bare CoSi2(111) slab whose topmost trilayer is Si–Co–Si, Ti atom (bonded to 4 F, and to Co of the surface) of intact adsorbed TiF4, adsorption density 0.91 nm⁻² by r2SCAN ΔSCF on r2SCAN+rVV10 geometries (remark: its lab check passed, but had no case like this; its calibration, in a metal, may not carry over; less sure for a transition metal in a compound) → Ti 2p3/2 XPS peak position on a Fermi-referenced binding-energy scale calibrated with one measured line 455.98 eV
the gas-phase dissociation TaHCl3⁺ → TaCl3 + H⁺ by ωB97M-V//ωB97X-D3(BJ) (remark: not checked against measurements; a ground state's spin is unsure; spin-contaminated) → dissociation energy D_0 8.80 eV
polar orthorhombic ZrO2 with Si substituting for 6.25% of the cations, (111) film, 0% biaxial strain, Zr30Si2O64 SQS cell, homogeneous polarization switching via Pbcm with O crossing the cation planes by r2SCAN+rVV10 (remark: not checked against measurements) → ΔEsw (switching barrier) 172.3 meV per formula unit, end-point energy difference of the switching path (final minus initial) at fixed dopant arrangement 0.2 meV per formula unit, c-axis spontaneous polarization, half the polarization change on switching 79.6 μC cm⁻², spontaneous polarisation normal to the film surface, Ps,⊥ 46.5 μC cm⁻²
InGaZnO4 [P2/m], Br migration by the interstitial mechanism, with its cations ordered, path: the lowest for long-range travel along one line, charge +1 by HSE06 (remark: a rival form or path lies close; not checked against measurements) → lowest principal value of the elastic dipole difference, saddle point minus orientation-averaged ground state (positive = expansive) -16.2 eV, middle principal value of the elastic dipole difference between the transition state and the orientational average of the ground state, positive for expansion -3.4 eV, largest principal value of the saddle-point elastic dipole tensor relative to the orientationally averaged ground-state dipole tensor (positive for lattice expansion) 4.6 eV